DFT results

a-Al2O3 with a surface OH coverage of 7.2 per nm², reaction C6H6O3P* + H* → PhPO3H2 at a full inhibitor layer of phenylphosphonic acid (bound by PhPO3H2 + OH* → PC6H6O3* + H2O; 3.6 per nm²), 1.11 nm² surface unit cell; transition-state theory on optB88-vdW//r2SCAN+rVV10 (remark: r2SCAN+rVV10 missed its lab check on layers' densities and losses; one patch of a glass that a learned potential made; the saddle may be that of another motion; the slab has a lower form; with estimated vibrations); log10 k_fwd (k_fwd in s⁻¹) at 250 °C -1.2
a-TiO2 with a surface OH coverage of 4.1 per nm², reaction C4H9S* → C4H8 + S* + H* at a full inhibitor layer of butanethiol (bound by BuSH + OH* → C4H9S* + H2O; 2.7 per nm²), 1.46 nm² surface unit cell; transition-state theory on HSE06-D3(BJ)//r2SCAN+rVV10 (remark: r2SCAN+rVV10 missed its lab check on layers' densities and losses; one patch of a glass that a learned potential made; with estimated vibrations); log10 k_fwd (k_fwd in s⁻¹) at 250 °C -9.2
amorphous Si3N4 with 4.3 NH2 and 4.3 NH per 100 Å² of surface, reaction C2H3O2* + H* → CH4 + CO2* at a full inhibitor layer of acetic acid (bound by AcOH + NH2* → C2H3O2* + NH3; 4.3 per nm²), 1.16 nm² surface unit cell; transition-state theory on rev-vdW-DF2//r2SCAN+rVV10 (remark: r2SCAN+rVV10 missed its lab check on layers' densities and losses; its edge-sharing tetrahedra may be unusually reactive; one patch of a glass that a learned potential made; the slab has a lower form; with estimated vibrations); log10 k_fwd (k_fwd in s⁻¹) at 250 °C -20.2
a-HfO2 with a surface OH coverage of 6.7 per nm², reaction C4H9S* → C4H8 + S* + H* at a full inhibitor layer of butanethiol (bound by BuSH + OH* → C4H9S* + H2O; 3.3 per nm²), 1.19 nm² surface unit cell; transition-state theory on HSE06-D3(BJ)//r2SCAN+rVV10 (remark: r2SCAN+rVV10 missed its lab check on layers' densities and losses; one patch of a glass that a learned potential made; with estimated vibrations); log10 k_fwd (k_fwd in s⁻¹) at 250 °C -7.7
Cu(111) (clean surface), reaction C4H10O3P* → C4H9* + HO3P* at a full inhibitor layer of butylphosphonic acid (bound by BuPO3H2 → PC4H10O3* + ½ H2; 5.4 per nm²), 1.48 nm² surface unit cell; transition-state theory on rev-vdW-DF2//r2SCAN+rVV10 (remark: r2SCAN+rVV10 missed its lab check on layers' densities and losses; a higher saddle may lie on the way; a surface atom is also pulled from its site; other bonds change too; with estimated vibrations); log10 k_fwd (k_fwd in s⁻¹) at 250 °C -12.5
W(110) (clean surface), reaction C2H5O* → C2H4 + OH* at a full inhibitor layer of ethanol (bound by EtOH → C2H5O* + ½ H2; 6.7 per nm²), 1.48 nm² surface unit cell; transition-state theory on optB88-vdW//r2SCAN+rVV10 (remark: r2SCAN+rVV10 missed its lab check on layers' densities and losses; with estimated vibrations); log10 k_fwd (k_fwd in s⁻¹) at 250 °C 4.8
Ru(0001) (clean surface), reaction CH3O3S* → CH3O2S* + O* at a full inhibitor layer of methanesulfonic acid (bound by MeSO3H → CH3SO3* + ½ H2; 5.7 per nm²), 1.57 nm² surface unit cell; transition-state theory on rev-vdW-DF2//r2SCAN+rVV10 (remark: r2SCAN+rVV10 missed its lab check on layers' densities and losses; with estimated vibrations); log10 k_fwd (k_fwd in s⁻¹) at 250 °C 1.4
amorphous WO3 with an OH density of 4.1 nm⁻², as a model of native W oxide, reaction C2H5O* → C2H4 + O* + H* at a full inhibitor layer of ethanol (bound by EtOH + OH* → C2H5O* + H2O; 3.4 per nm²), 1.46 nm² surface unit cell; transition-state theory on rev-vdW-DF2//r2SCAN+rVV10 (remark: r2SCAN+rVV10 missed its lab check on layers' densities and losses; a lower path may exist; may be too low, as electrons probably enter the slab's coarsely sampled conduction band; one patch of a glass that a learned potential made; with estimated vibrations); log10 k_fwd (k_fwd in s⁻¹) at 250 °C -1.4
bare Mo(110), reaction CHO2* → CHO* + O* at a full inhibitor layer of HCOOH (bound by HCOOH → CHO2* + ½ H2; 7.2 per nm²), 1.54 nm² cell; transition-state theory on rev-vdW-DF2//r2SCAN+rVV10 (remark: r2SCAN+rVV10 missed its lab check on layers' densities and losses; with estimated vibrations); log10 k_fwd (k_fwd in s⁻¹) at 250 °C -2.3